* gas-phase ion-pair formation e⁻ + NiMe2 → NiMe⁺ + CH3⁻ + e⁻: r2SCAN-D4//ωB97X-D3(BJ) (remark: not checked against measurements; a ground state's spin is unsure) thermochemical threshold at 0 K 10.04 eV
* gas-phase dissociative ionization e⁻ + ZnMeEt → ZnMe + C2H5⁺ + 2 e⁻: B2GP-PLYP-D3(BJ)//ωB97X-D3(BJ) (remark: not checked against measurements) thermochemical threshold at 0 K 10.91 eV
* reaction Si(NCO)$_4$(g) + e⁻ → Si(NCO)$_3$(g) + NCO⁺(g) + 2e⁻: ωB97M-V//ωB97X-D3(BJ) (remark: not checked against measurements) thermochemical threshold at 0 K 17.04 eV
* ion-pair dissociation of gaseous Zn(O$_2$CH) into Zn⁺ and O$_2$CH⁻ by electron impact: CCSD(T)//ωB97X-D3(BJ) (remark: not checked against measurements) thermochemical threshold at 0 K 8.17 eV
* gas-phase dipolar dissociation e⁻ + NbBr → Nb⁺ + Br⁻ + e⁻: r2SCAN-D4//ωB97X-D3(BJ) (remark: not checked against measurements; an atom's spin-orbit lowering may be too small) thermochemical threshold at 0 K 7.66 eV
* gas-phase dissociative electron attachment e⁻ + iPrCpH → iPrCp + H⁻, parent molecule: 1-isopropylcyclopentadiene: r2SCAN-D4//ωB97X-D3(BJ) (remark: not checked against measurements) thermochemical threshold at 0 K 2.53 eV
* gas-phase dissociative ionization e⁻ + ZnMe(NEt2) → ZnMe⁺ + NEt2 + 2 e⁻: ωB97M-V//ωB97X-D3(BJ) (remark: not checked against measurements) thermochemical threshold at 0 K 10.31 eV
* ionizing electron–Ir(CO)$_2$(NO) collision in the gas phase that yields the Ir(CO)$_2$ cation, a neutral NO fragment and 2 free electrons: ωB97M-V//ωB97X-D3(BJ) (remark: not checked against measurements; unsure, as CCSD(T) disagrees; a ground state's spin is unsure) thermochemical threshold at 0 K 10.17 eV